crystal & case & theory & remark & result \\
\hline
methylated amorphous SiO2 (a model of SiOCH), with 2.8 Si-CH3 and 1.4 OH per nm² & reaction PH2(tBu) → C4H10P* + H* (by P-H scission, with the H going to the surface's O, opening one of the surface's Si-O bonds; PH2(tBu) = (tert-butyl)phosphine), 1.45 nm² cell & rev-vdW-DF2//r2SCAN+rVV10 & r2SCAN+rVV10 missed its lab check on barriers; one patch of a glass that a learned potential made; the slab may have a lower form & reaction barrier from the adsorbed state 2.86 eV; transition-state energy relative to the separated reactants 2.24 eV \\
otherwise H-terminated Si(001)-(2×1) with nonrebonded SB steps & reaction SiH2Cl2(g) → SiH2Cl* + Cl* (dissociative adsorption) at two neighbouring atoms of a step's edge (bare Si and bare Si), lateral cell area of 4.73 nm² & r2SCAN+rVV10 & this method missed its lab check on barriers; a spin crossing wasn't calculated & energy barrier measured from the adsorbed state 0.29 eV; transition-state energy relative to the separated reactants -0.06 eV; reverse barrier 2.23 eV; effective energy barrier (largest climb from any state to any later state on the path) 0.29 eV \\
clean p(2×2)-reconstructed Ge(100) surface with buckled dimers & etch step (*Ge)2(*GeCl)GeCl → the surface without it + GeCl2(g) (GeCl2 leaving, with its neighbour's Cl; once the site has reacted with 1 Cl2), A = 1.28 nm² per surface cell & r2SCAN+rVV10 & this method missed its lab check on barriers; a higher saddle may lie on the way; for the first to leave a perfect terrace; it's only for a move to another site; other bonds change too; the saddle covers only part of the step; the saddle may be that of another motion & activation energy 2.47 eV; reverse reaction barrier with an intermediate as the initial state 0.64 eV; overall energy barrier, desorption included (largest energy rise from any state to any later state) 3.84 eV \\
Si0.5Ge0.5(100), with OH on each dimer's Si and H on its Ge, on alternate sides of the row & etch step (*Ge)(*GeH)(*Si)Si(OH) + HBr(g) → (*Ge)(*GeH)(*Si)SiBr + H2O(g) (HBr replacing OH), at the Si that starts bonded to O at 1.66, Si at 2.36, Ge at 2.40 and Ge at 2.47 Å, whose 1.66 Å bond breaks, 1.22 nm² cell & RPBE//r2SCAN+rVV10 & r2SCAN+rVV10 missed its lab check on barriers; one random arrangement of the alloy & activation energy E$_{a}$ with respect to the adsorbed reactant state 0.82 eV; transition-state energy relative to the separated reactants 0.70 eV; E$_{a}$,rev (from adsorbed products) 0.84 eV \\
(0001)-oriented beta-Si$_{3}$N$_{4}$ with surface concentrations of 6.0 NH$_{2}$/nm2 and 6.0 NH/nm2 & reaction N-H* + SiH2(NHtBu)2 → N-SiH(NHtBu)2* + H2 (first ligand exchange), lateral cell size 1.50 nm² & HSE06-D3(BJ)//r2SCAN+rVV10 & r2SCAN+rVV10 missed its lab check on barriers; a higher saddle may lie on the way & reaction barrier with respect to the adsorbed initial state 1.34 eV; transition-state energy relative to the separated reactants 0.64 eV; activation barrier for the reverse reaction, starting from the adsorbed products 1.87 eV; overall activation energy (maximum energy increase from any state to any later state, including desorption) 1.34 eV \\
hydroxylated anatase TiO2(001), with 4.7 terminal OH per nm² & reaction O-H* + (O)2Ti(OiPr)2* → (O)3Ti(OiPr)* + iPrOH (later ligand exchange; following O-H* + Ti(OiPr)4 → O-Ti(OiPr)3* + iPrOH and then O-H* + O-Ti(OiPr)3* → (O)2Ti(OiPr)2* + iPrOH; the grafted Ti is bonded to two O of the surface), 1.28 nm² cell & RPBE//r2SCAN+rVV10 & r2SCAN+rVV10 missed its lab check on barriers; may be largely strain & activation energy 0.70 eV; E$_{a}$,rev (from adsorbed products) 0.01 eV; overall activation energy, largest rise from any state to a later one, with desorption included 0.81 eV \\
borophosphosilicate glass with a 3:2:14 molar ratio of boron to phosphorus to silicon (model composition Si$_{28}$B$_{6}$P$_{4}$O$_{75}$) & reaction P=O + NH3 → P(NH2)-OH of one molecule with one P=O bond, one typical 1.45 Å bond, attacked P center with r_P–O = 1.45/1.57/1.57/1.60 Å, O of P=O coordinated by 1 P & r2SCAN+rVV10 & barely checked against measurements; the glass is a bond-switching model; other bonds change too; probably about 0.2 eV too low, to judge by coupled cluster on molecules; includes the molecule's move from another atom, where it may react more easily & activation energy E$_{a}$ from the lowest-energy pre-reaction state at the bond 1.18 eV \\
bare (110) face of tungsten & reaction [CH3O3S]* + MoCl5 → Cl* + [CH3O3S]MoCl4* at a full inhibitor layer of methanesulfonic acid (bound by MeSO3H → CH3SO3* + ½ H2; 6.1 per nm²), slab cell with a surface area of 1.48 nm² & r2SCAN+rVV10 & not checked against measurements; from a constrained structure, not a true saddle; the adsorbed precursor is ionized, so this holds only at about one per cell & reaction barrier from the adsorbed state 4.41 eV \\
clean Si(001)-2x1 & reaction Sb (adatom) + Si (top layer) → Sb (top layer) + Si (adatom) (an adatom's exchange into the top layer), lateral cell area of 2.36 nm² & r2SCAN+rVV10 & not checked against measurements; a bare dimer is flat rather than buckled in some state; its electronic state is in doubt; other bonds change too & activation energy 1.77 eV; reverse barrier 1.58 eV \\
monoclinic HfO$_{2}$($\bar{1}$11) with hydroxyl coverages of 2.3 OH/nm² (terminal) and 2.3 OH/nm² (bridging) & reaction O-H* + AlEt3 → O-AlEt2* + C2H6 (first ligand exchange), lateral cell area of 1.31 nm² & rev-vdW-DF2//r2SCAN+rVV10 & r2SCAN+rVV10 missed its lab check on barriers; other bonds change too & energy barrier measured from the adsorbed state 0.40 eV; transition-state energy relative to the separated reactants -1.35 eV; E$_{a}$,rev (from adsorbed products) 0.97 eV \\
hydroxylated α-Al$_{2}$O$_{3}$(0001) surface (15.3 bridging OH nm⁻²) & reaction OH* + EtSH → SEt* + H2O (surface group's replacement), lateral cell area of 1.37 nm² & ωB97M-V//r2SCAN+rVV10 & not checked against measurements; a lower path may exist; the product isn't quite the equation's & energy barrier measured from the adsorbed state 2.75 eV; transition-state energy relative to the separated reactants 2.27 eV; E$_{a}$,rev (from adsorbed products) 0.68 eV; overall activation energy, largest rise from any state to a later one, with desorption included 3.02 eV \\
otherwise clean Si(001)-(2×1) with one Ga substituent in the nearest equivalent top site unbonded to the site & reaction H* + H* → H2(g) (recombinative desorption) at the two atoms of one dimer (Si-H and Si-H), lateral cell area of 2.36 nm² & HSE06-D3(BJ)//r2SCAN+rVV10 & r2SCAN+rVV10 missed its lab check on barriers & activation energy 2.53 eV; E$_{a}$,rev (from adsorbed products) 0.55 eV \\